Computed values

MACE-MPA-0 (machine-learned potential) run on Na4CdZnSn2 (space group C2/m) finished: shear modulus (Hill average) = 10.97 GPa, Young's modulus (Hill average) = 28.32 GPa, Poisson's ratio (Hill average) = 0.291, longitudinal speed of sound in a polycrystal = 3.143 km/s, transverse speed of sound in a polycrystal = 1.707 km/s, elastic Debye temperature = 186.8 K
PBEsol run on BaCa5O6 (space group C2/m), with the lattice vectors of BaSr5O6 (remark: doubtful) finished: mean electron mass = 0.35 electron masses
LDA run on HfTi3Se8 (space group C2/m) (remark: doubtful: it includes the strain energy of another functional's geometry) finished: energy of formation = -1.0 eV per atom
HSE06 run on BaLuO8P2 (space group P-3m1), under 2 GPa finished: volume = 15 Å³ per atom